* orthorhombic CoNi2Cu3Al6 (Cmmm), point defect Au_Ni, on 1 of 4 sublattice sites: r2SCAN meta-GGA average DOS within approximately ±0.4 eV of the Fermi level 0.239 states/eV per atom, spin polarization P close to the Fermi level -12.19 %
* HfNb3WC5 (R3m), neutral C vacancy (site 4 of 5), 40-atom cell: HSE06 hybrid DFT average DOS within approximately ±0.4 eV of the Fermi level 0.259 states/eV per atom
* tetragonal MoPt2Cu (P4/mmm), point defect W_Mo, on 1 of 8 sublattice sites: DFT (PBEsol) average DOS within approximately ±0.4 eV of the Fermi level 0.574 states/eV per atom
* trigonal MoP (molybdenum phosphide) (P3m1), point defect Pt_Mo, on 1 of 18 sublattice sites: HSE06 hybrid DFT average DOS within approximately ±0.4 eV of the Fermi level 0.277 states/eV per atom
* tetragonal VIn31 (I4/mmm): DFT (PBEsol) average DOS within approximately ±0.4 eV of the Fermi level 0.483 states/eV per atom, spin polarization P close to the Fermi level 7.53 %, highest spin magnetic moment among all atomic sites 2.793 μB
* orthorhombic La3YBi4 (Cmmm): r2SCAN meta-GGA average DOS within approximately ±0.4 eV of the Fermi level 0.123 states/eV per atom
* Sc4Ir7Ge6 (Im-3m): r2SCAN meta-GGA average DOS within approximately ±0.4 eV of the Fermi level 0.376 states/eV per atom
* monoclinic Sc5Si6 (P2/m), point defect Mg_Sc (site 2 of 3), on 1 of 20 sublattice sites: r2SCAN meta-GGA average DOS within approximately ±0.4 eV of the Fermi level 0.410 states/eV per atom
* tetragonal Ag9In2Bi (P4/mmm), neutral point defect In_i, 24-atom supercell: mBEEF average DOS within approximately ±0.4 eV of the Fermi level 0.265 states/eV per atom
* tetragonal YHfGe (P4/nmm), point defect Sc_Hf, on 1 of 8 sublattice sites: r2SCAN+SOC average DOS within approximately ±0.4 eV of the Fermi level 0.702 states/eV per atom
* Rh2PtNi (P4/mmm), Fe substituting for Ni, 1 in 8: r2SCAN+rVV10 average DOS within approximately ±0.4 eV of the Fermi level 1.101 states/eV per atom, spin polarization P close to the Fermi level -30.72 %, total spin moment m_s of the cell 19.71 μB, highest spin magnetic moment among all atomic sites 3.392 μB
* MgRuNiGa (F-43m), neutral Ni vacancy, 32-atom cell: r2SCAN meta-GGA average DOS within approximately ±0.4 eV of the Fermi level 0.449 states/eV per atom
* MgCu4Bi (F-43m), Sn substituting for Bi, 25% Sn: DFT-LDA average DOS within approximately ±0.4 eV of the Fermi level 0.298 states/eV per atom
* Ag3GaBi3S8 (R-3m): HSEsol average DOS within approximately ±0.4 eV of the Fermi level 0.231 states/eV per atom
* monoclinic V9Mo2 (C2/m), point defect Zr_V (site 3 of 5), x_Zr = 11.1%: HISS (remark: doubtful: it relaxed to a cell whose proportions differ from the given one's by over 8%) average DOS within approximately ±0.4 eV of the Fermi level 0.772 states/eV per atom
* V3Ga2N (P4132), C substituting for N, 25% C: r2SCAN meta-GGA average DOS within approximately ±0.4 eV of the Fermi level 0.554 states/eV per atom
* orthorhombic Zr2IrPtSi2 (Pmn21), neutral point defect Zr_Ir, 24-atom supercell: HSE06 hybrid DFT average DOS within approximately ±0.4 eV of the Fermi level 0.353 states/eV per atom
* monoclinic Ni5Cu3In4 (P2/m): DFT (PBEsol) average DOS within approximately ±0.4 eV of the Fermi level 0.518 states/eV per atom
* RuRhZnSn (F-43m), Al substituting for Zn, 1 in 8: r2SCAN meta-GGA average DOS within approximately ±0.4 eV of the Fermi level 0.286 states/eV per atom
* monoclinic W2As3 (C2/m), point defect Ir_W (8-fold site), on 1 of 12 sublattice sites: r2SCAN+SOC average DOS within approximately ±0.4 eV of the Fermi level 0.352 states/eV per atom
* HfW2MoSi8 (Fmmm): r2SCAN meta-GGA average DOS within approximately ±0.4 eV of the Fermi level 0.269 states/eV per atom
* orthorhombic ZrCoSi (Pnma), point defect Ga_Si, on 1 of 8 sublattice sites: DFT-LDA average DOS within approximately ±0.4 eV of the Fermi level 0.724 states/eV per atom
* γ′-Ni3Al (Pm-3m), Pb substituting for Ni, 4.17% Pb: r2SCAN meta-GGA average DOS within approximately ±0.4 eV of the Fermi level 0.617 states/eV per atom, spin polarization P close to the Fermi level -37.58 %, total spin moment m_s of the cell 4.053 μB, highest spin magnetic moment among all atomic sites 0.378 μB
* cubic PdIn (Pm-3m), point defect Fe_Pd, x_Fe = 12.5%: r2SCAN meta-GGA average DOS within approximately ±0.4 eV of the Fermi level 0.334 states/eV per atom, spin polarization P close to the Fermi level -7.19 %, highest spin magnetic moment among all atomic sites 2.524 μB